formula  space group  system  theory  remark  result
Mn6Fe3Co2Ni  Cm  +1.5% biaxial strain in the (001) plane, other dimensions held  HSEsol  -  density of states within about 0.4 eV of the Fermi level 0.835 states/eV per atom
SrMgSn2Se4  Cmmm  -  PET-OMAD-S (machine-learned potential)  -  bulk modulus 52 GPa
sodium manganese dioxide  P2/c, no. 13  -  DFT-PBEsol  -  magnetic moment 0.00 μB per atom
La4AlGa3O12  P-1  -  rMS-RPBEl  doubtful: it includes the strain energy of another functional's geometry  formation energy -2.70 eV per atom
NOBrF4  I4cm, no. 108  at 1 GPa  AK13  doubtful  hole mass (harmonic mean over directions) 7.326 m_e
Ce2PdRh5B2  I4/mmm, no. 139  -  optPBE-vdW  -  calculated band gap 0.00 eV
Ti3PtSi4  Pm, no. 6  +0.75% uniaxial strain along [001]  DFT-r2SCAN  -  longest distance from Si to its first shell of neighbours 2.878 Å; mean transverse strain -0.228 %
MnFePtCo  Imm2  -1.2% uniaxial strain along [100]  BEEF-vdW  -  density of states within about 0.4 eV of the Fermi level 1.259 states/eV per atom; largest spin moment on one atom 2.711 μB
NpTeO5  -  2D sheet  DFT-PBEsol  -  magnetic moment 0.14 μB per atom
Au5Cu3  P4/mmm, no. 123  -  r²SCAN+SOC  -  volume 15.2 Å³ per atom
Ta5Mo3  P4/mmm, no. 123  -  RPA@r²SCAN  -  formation energy -0.14 eV per atom
InCo2AsP  Fmm2, no. 42  -  DFT-HSE06  -  formation energy 0.10 eV per atom
C6H8I4Hg2N2  P-1, no. 2  -  HSE12  -  calculated smallest direct gap 3.670 eV
HfTaS2Se2  -  sheet, +2.4% biaxial strain in its plane  DFT-r2SCAN  -  mean distance to the nearest neighbour 2.545 Å; height between the outermost atoms 3.207 Å; shortest distance from Hf to its first shell of neighbours 2.552 Å; longest distance from Hf to its first shell of neighbours 2.681 Å
TaTiMn4B2  Amm2, no. 38  +1.6% uniaxial strain along [100]  DFT-PBEsol  -  lattice constant a 6.703 Å; lattice constant b 2.910 Å; lattice constant c 8.699 Å; density 9.202 g/cm³; mean distance to the nearest neighbour 2.161 Å; shortest distance from B to its first shell of neighbours 2.090 Å
MnCo3Pt2Ni2  P-4m2, no. 115  -  DFT-r2SCAN  -  lowest optical phonon at the zone centre (negative if imaginary) 96.12 cm⁻¹
Nb4W2Si3Ge  Amm2  -  HISS  -  calculated band gap 0.00 eV
Ti2Mo2Ru  I4/mmm, no. 139  +1.2% uniaxial strain along [100]  DFT-PBEsol  -  density of states within about 0.2 eV of the Fermi level 0.485 states/eV per atom; energy relative to the unstrained cell 2.163 meV/atom; uniaxial stress, positive in tension 4.313 GPa
BaScSiF  P4/nmm, no. 129  -  DFT-HSE06  -  calculated smallest direct gap 1.397 eV
tetradymite-type Sb2SeTe2  R-3m, no. 166  -1% biaxial strain in the (11-20) plane  rev-vdW-DF2  -  energy relative to the unstrained cell 1.466 meV/atom; mean in-plane stress, positive in tension -0.764 GPa
Ca2LaPt2PdGa3  Amm2, no. 38  at 3 GPa  r²SCAN+SOC  -  density of states within about 0.2 eV of the Fermi level 0.555 states/eV per atom
CrRhPd6  P4/mmm, no. 123  -  DFT-PBEsol  doubtful  magnetic moment 0.00 μB per atom
Mn5NiCu4  P3m1, no. 156  -  DFT-PBEsol  not the ground state; doubtful: the run may have ended in a false, metastable or unconverged electronic or spin state  spin polarisation near the Fermi level 5.48 %; largest spin moment on one atom 1.975 μB
VSn3S7Se  P3m1, no. 156  -2% biaxial strain in the (0001) plane  rVV10  -  volume 22.2 Å³ per atom